DFT results

HISS run on ordered Ta1.5Nb0.5Cr in P4/mmm, #123, on the lattice of Ta3NbMo2 finished: density of states within about 0.2 eV of the Fermi energy = 0.840 states/eV per atom
HSE06 run on Au2CuSiTe4 in I-4, #82 finished: density of states within about 0.2 eV of the Fermi energy = 0.507 states/eV per atom
LAK run on InScCu2O2Te2 in P4mm, at 10 GPa finished: density of states within about 0.2 eV of the Fermi energy = 0.199 states/eV per atom
PBEsol run on LuCuGa in P6_3/mmc, #194 finished: density of states within about 0.2 eV of the Fermi energy = 0.517 states/eV per atom, VRH shear modulus G = 59.89 GPa, Young's modulus E in the Hill approximation = 149.0 GPa, direction-averaged Drude plasma frequency = 5.723 eV, intraband plasma frequency ω_p (E ∥ ab) = 4.831 eV, intraband plasma energy for polarisation parallel to the c axis = 7.182 eV
r2SCAN+rVV10 run on Sc2AuO2 in I4/mmm, #139 finished: density of states within about 0.2 eV of the Fermi energy = 0.154 states/eV per atom
SOGGA11 run on LaScZn4 in P6/mmm, #191 finished: density of states within about 0.2 eV of the Fermi energy = 0.821 states/eV per atom
HISS run on SrMgZn2Ga in Imm2, #44 finished: density of states within about 0.2 eV of the Fermi energy = 0.430 states/eV per atom
HSE06 run on MoAs2 (molybdenum diarsenide) in C2/m, #12 finished: density of states within about 0.2 eV of the Fermi energy = 0.209 states/eV per atom
LDA run on Ba2LiCu in P4/mmm, #123 finished: density of states within about 0.2 eV of the Fermi energy = 0.934 states/eV per atom
HSE06 run on AuAg in P-6m2 finished: density of states within about 0.2 eV of the Fermi energy = 0.250 states/eV per atom, ⟨v_F⟩ = 14.83 10⁵ m/s
r2SCAN run on Au2As in Fm-3m, #225 finished: density of states within about 0.2 eV of the Fermi energy = 0.305 states/eV per atom, ⟨v_F⟩ = 8.128 10⁵ m/s, VRH shear modulus G = 9.54 GPa, Young's modulus E in the Hill approximation = 27.78 GPa, elastic modulus C11 = 114.2 GPa, elastic modulus C12 = 101.0 GPa
PBEsol run on V2NiPd5 in I4/mmm, #139 finished: density of states within about 0.2 eV of the Fermi energy = 1.155 states/eV per atom, spin polarization near the Fermi level = 92.50 %, max. atomic spin moment m_s = 1.293 μ_B
PBEsol run on Sr2SnAgN in P4/mmm, #123 finished: density of states within about 0.2 eV of the Fermi energy = 0.530 states/eV per atom, direction-averaged Drude plasma frequency = 4.740 eV, intraband plasma frequency ω_p (E ∥ ab) = 4.821 eV, (ρλ)_avg over directions = 13.87 10⁻¹⁶ Ω m², basal-plane ρλ = 13.83 10⁻¹⁶ Ω m², ρ × λ parallel to the c axis = 13.95 10⁻¹⁶ Ω m²
BEEF-vdW run on CoNiB2 in Amm2, at 4 GPa finished: density of states within about 0.2 eV of the Fermi energy = 0.519 states/eV per atom, ⟨v_F⟩ = 3.265 10⁵ m/s, direction-averaged Drude plasma frequency = 4.793 eV, (ρλ)_avg over directions = 8.177 10⁻¹⁶ Ω m²
PBEsol run on eta-Ti3N2 in R-3m, #166, at 5 GPa finished: density of states within about 0.2 eV of the Fermi energy = 0.511 states/eV per atom
PBEsol run on TaMn2 in I4/mmm, #139 finished: density of states within about 0.2 eV of the Fermi energy = 1.490 states/eV per atom, ⟨v_F⟩ = 2.428 10⁵ m/s
PBEsol run on MoTi3N4 in Pmmm, #47 finished: density of states within about 0.2 eV of the Fermi energy = 0.497 states/eV per atom, VRH shear modulus G = 160.6 GPa, Young's modulus E in the Hill approximation = 412.4 GPa, ν_VRH = 0.284, aggregate compressional wave velocity V_P = 9.038 km s⁻¹, shear sound speed (polycrystalline) = 4.965 km s⁻¹
LDA run on LaScPd2 in P4/mmm, #123 finished: density of states within about 0.2 eV of the Fermi energy = 0.966 states/eV per atom, ⟨v_F⟩ = 4.100 10⁵ m/s
LAK run on cubic perovskite BaMoO3 in Pm-3m, #221, +1% uniaxial strain along [001], other dimensions held finished: density of states within about 0.2 eV of the Fermi energy = 0.428 states/eV per atom, energy relative to the unstrained structure = 0.066 meV/atom, uniaxial stress σ (positive in tension) = 1.912 GPa
HSE06 run on Pt2AuAg3 in P4/mmm, at 3 GPa finished: density of states within about 0.2 eV of the Fermi energy = 0.289 states/eV per atom
rVV10 run on SrPtAl2 in R-3m finished: density of states within about 0.2 eV of the Fermi energy = 0.727 states/eV per atom, ⟨v_F⟩ = 4.136 10⁵ m/s
PBEsol run on In2Ga3P3Bi2 in R3m, #160, on the lattice of In2Ga3As3Bi2 finished: density of states within about 0.2 eV of the Fermi energy = 0.153 states/eV per atom
r2SCAN run on TaTiGe2Si2 in Amm2, #38 finished: density of states within about 0.2 eV of the Fermi energy = 0.478 states/eV per atom, direction-averaged Drude plasma frequency = 5.115 eV, (ρλ)_avg over directions = 11.56 10⁻¹⁶ Ω m²
PBEsol run on TiVGe in P4/nmm, #129 finished: density of states within about 0.2 eV of the Fermi energy = 0.539 states/eV per atom, elastic modulus C11 = 188.0 GPa, elastic modulus C12 = 196.7 GPa, elastic modulus C13 = 93.86 GPa, elastic modulus C33 = 335.8 GPa, elastic modulus C44 = 91.46 GPa